Simulation summary

Compound; Symmetry; System; Theory; Remark; Result
a-In2O3; -; O atom (bonded to 4 In at 2.06 to 2.35 Å), defect-free, quenched sample 6; HSE06 on r2SCAN geometries; "such values missed their lab check; a learned potential made the glass"; ¹⁷O quadrupolar coupling constant C_Q 2.35 MHz
F migration toward the surface in the Al-terminated γ-TiAl(110) slab; -; indices of the four-atom cell, the most weakly bound atom of an adsorbed layer of 4.4 F atoms/nm² (3 per cell), with the others left on the surface, from its most stable site up to 2.15 Å deep to that on the surface; r2SCAN+rVV10 on rescaled rev-vdW-DF2 geometries; "not checked against measurements; the slab may have a lower magnetic state; the saddle leads to a state with another adatom moved; not the effective barrier, as the route passes a lower minimum that would trap the atom"; ETS − EIS without zero-point energy 0.11 eV
bare Si(100), with buckled dimers (p(2×2)); -; "band of the bend of CH bonded to two C and Hf (mixed with the C-C stretch of CH bonded to two C and Hf; the 3rd highest in wavenumber of 6 such; one mode per cell) at the reacting site after the step HfCp(NMe2)3 → Hf(C5H5)(NMe2)2* + NMe2*, 1.2 nm² cell"; DFT-PBEsol; "not checked against measurements; the product may have lower forms; rough, from few k-points"; in-plane infrared intensity Ix + Iy per cell 30 km/mol
m-HfO2; -; hafnium-site technetium, charge -2, spin 1/2, about C1 symmetry, nucleus: O with 3 Hf at 2.08 to 2.23 Å and 1 Tc at 2.27 Å, 2.27 Å from the atom with the most spin; PBEsol on HSE06 geometries; -; "¹⁷O Fermi contact term -8.32 MHz; axial component of the ¹⁷O hyperfine tensor, (A∥ − A_iso)/2 -2.71 MHz; nuclear quadrupole coupling constant of ¹⁷O -1.84 MHz; integrated spin magnetization in the atom's Voronoi volume 0.014 electrons"
Ru substituting for Si at the coincidence interface of tetragonal MoSi2(110) with Ti-terminated TiN(111); -; one solute atom per 0.71 nm², matched at 4:9 surface cells, rotated by 0.1°, TiN strained by 0.9% and 0.6%; DFT-PBEsol; "the same calculation in r2SCAN missed its lab check; an idealized interface, with no sites tried inside the TiN; the conductor would break within itself first"; Rice-Wang embrittlement energy per solute atom, signed negative for embrittlers and positive for cohesion enhancers, solute ending up on the TiN fracture surface 0.88 eV
a-Ga2O3; -; O atom (bonded to 3 Ga at 1.86 to 2.09 Å), defect-free, quenched sample 5; DFT-r2SCAN; "such values missed their lab check; a learned potential made the glass; the sign means little, as η is near 1"; "¹⁷O quadrupolar coupling constant C_Q -4.39 MHz; EFG tensor asymmetry 0.92"
α-cristobalite SiO2(101) with 4.9 single silanols per nm²; -; reaction O-H* + AlBr3 → O-AlBr2* + HBr (first ligand exchange), 1.63 nm² cell; r2SCAN+rVV10; not checked against measurements; "adsorption energy prior to reaction (negative values indicate binding) -1.70 eV; ΔE_rxn (separated reactants → separated products) -1.30 eV; energy of the adsorbed products relative to the separated reactants, prior to desorption -1.65 eV; gaseous product desorption energy 0.35 eV"
solid Co(C19H29Si) (C19H29Si has SMILES CC1=C(C)C(C[Si]([c-]2cccc2)(C(C)C)C(C)C)=C1C); -; molecular crystal, space group P21/c, 4 formula units per primitive cell; PBE0-D4//rev-vdW-DF2; the same calculation in rev-vdW-DF2 missed its lab check on differences between like compounds; "sublimation energy excluding zero-point and thermal contributions 100.9 kJ mol⁻¹; latent heat of sublimation at 298 K, estimated by subtracting 2RT from the static energy 96.0 kJ mol⁻¹; van der Waals (D4) contribution to the static-lattice sublimation energy 116.2 kJ mol⁻¹"
a-In-Ga-O (cation ratio In:Ga = 1:1); -; O atom (bonded to 2 In and 1 Ga at 1.85 to 2.16 Å), defect-free, quenched sample 7; HSE06 on r2SCAN geometries; "such values missed their lab check; a learned potential made the glass"; ¹⁷O quadrupolar coupling constant C_Q 5.95 MHz
IrO2; P42/mnm; I bound to the Ir vacancy, I next to 6 O, including the vacancy's formation, I taken from HI with release of H2, removed Ir referred to the pure element; DFT-r2SCAN; not checked against measurements; "heat of solution without zero-point correction 4.06 eV; ZPE-corrected solution energy 4.09 eV"
reaction Mo(CH2CHCH2)Cp(CO)2* → Mo(cyclo[CCHCHCHCH])(CH2CHCH2)(CO)2* + H* on Mo(321) precovered with 1.8 (Cp) per nm²; -; 1.67 nm² cell; harmonic transition-state theory on RPBE//rev-vdW-DF2; may be too fast, as any rise to the separated fragments isn't counted; log10(reaction probability per collision from the gas) at 300 °C, site blocking by the layer ignored -4.1
SiH3N(CH3)2* dissociation to SiH2N(CH3)2* + H* on the (10-12) face of Si-terminated TaSi2 carrying 7.9 CH3O per nm²; -; 1.53 nm² cell; rev-vdW-DF2; "this method missed its lab check on clean surfaces' barriers; the layer has a lower arrangement that the search missed; the surface itself rearranges; counts from the reactant's rearranged layer; the top may be too high, as its layer is in a higher form than the reactant's; the search may have missed a lower arrangement of the layer; may include a further rebuilding of the surface"; ETS relative to the gas-phase reactant 0.74 eV